According to r²SCAN, K8Cu2Mo3O16 (P1) has an enthalpy of formation of -1.92 eV/atom. According to r²SCAN, LiIrH8 (I-4) has a crystallographic density D_x of 3.85 g/cc, a formation energy with respect to competing phases of 36 meV per atom and an atomisation energy per atom of 2.88 eV/atom. At the DD-r2SCANH with spin-orbit coupling level, IrTeBr (P63mc) shows a calculated E_g of 1.85 eV. At the HSE level, P2NH3I4 (P1) shows a calculated direct band gap of 2.17 eV. According to r²SCAN, BiZnO2Cl (P4mm) has a crystallographic density D_x of 6.34 g/cc, a formation energy with respect to competing phases of 29 meV per atom and an atomisation energy per atom of 3.62 eV/atom. According to GGA-PBE, Rh2Ga2Ge (P-4c2) has a magnetic moment of 0.00 μB per atom. According to DD-r2SCANH with spin-orbit coupling, GaPO4 (I-4) has a lowest direct band-to-band transition energy minus band gap in DD-r2SCANH of 0.29 eV. At the PBEsol+DMFT at 600 K, paramagnetic level, CaMoO3 (R-3c) (double counting: following, kelvin: 600) shows an E_g (DMFT, paramagnetic) of 0.0 eV, a correlation-induced mass enhancement calculated with DMFT of 2.0, a DMFT electronic specific heat coefficient per formula unit of 15.1 mJ/(mol K²), a largest screened local moment along one axis from paramagnetic DMFT of 0.9 Bohr magnetons and a maximum instantaneous local moment along a single axis (DMFT) of 1.89 Bohr magnetons.